Simulation summary

* Pt at the bcc Mo Σ5 (210)[001] symmetric tilt GB, one solute atom per 0.89 nm²: GGA-PBEsol (remark: the same calculation in r2SCAN missed its lab check) ΔE_seg for the most stable segregation site, bulk Mo substitutional reference (negative = attractive) -1.12 eV
* aluminum segregated at the Mo(001)∥TiN(001) coincidence interface, substituting for Mo 3.1 Å from the interface plane, one solute atom per 0.79 nm², matched at 8:9 surface cells, rotated by 45°, TiN strained by -0.7% and -0.7%: r²SCAN (remark: not checked against measurements; an idealized interface, with no sites tried inside the TiN) solute binding energy relative to a substitutional site in bulk Mo, negative if bound 0.03 eV
* manganese segregated at the Mo(110)∥Ru(0001) coincidence interface, one solute atom per 1.05 nm², matched at 15:16 surface cells, rotated by 24.7°, Ru strained by 3% and 0.9%: r²SCAN (remark: not checked against measurements; an idealized interface, with no sites tried inside the Ru) ΔE_seg for the most stable segregation site, bulk Mo substitutional reference (negative = attractive) -0.27 eV
* gallium at the coincidence-lattice interface of molybdenum (110) with the oxygen-terminated (0001) face of α-quartz SiO2, one solute atom per 1.19 nm², matched at 17:6 surface cells, rotated by 4.7°, SiO2 strained by -0.9% and -4.3%: r²SCAN (remark: not checked against measurements; an idealized interface, with no sites tried inside the SiO2; the partner has distorted) ΔE_seg for the most stable segregation site, bulk Mo substitutional reference (negative = attractive) -0.71 eV
* Ge at the coincidence interface of Mo(110) with β-Si3N4(0001), substituting on the most open Mo site, one solute atom per 1.05 nm², matched at 15:2 surface cells, rotated by 19.5°, Si3N4 strained by 3.6% and 1.5%: r²SCAN (remark: not checked against measurements; an idealized interface, with no sites tried inside the Si3N4) solute binding energy relative to a substitutional site in bulk Mo, negative if bound -0.98 eV
* Zn at the Mo(110)/bilayer graphene coincidence interface, substituting for Mo 1.1 Å from the interface plane, one solute atom per 1.12 nm², matched at 16:22 surface cells, rotated by 6.2°, graphene strained by -0.1% and -2.6%: r2SCAN+rVV10 (remark: not checked against measurements; an idealized interface, with no sites tried inside the graphene) solute binding energy relative to a substitutional site in bulk Mo, negative if bound -0.81 eV
* La at the coincidence interface of Mo(110) with Al-terminated α-Al2O3(0001), one solute atom per 0.77 nm², matched at 11:4 surface cells, rotated by 7.1°, Al2O3 strained by 2.4% and -3.9%: RPBE (remark: not checked against measurements; an idealized interface, with no sites tried inside the Al2O3; the cell's two interfaces act on each other across the thin layer; a lower, rearranged form isn't counted) ΔE_seg for the most stable segregation site, bulk Mo substitutional reference (negative = attractive) -3.64 eV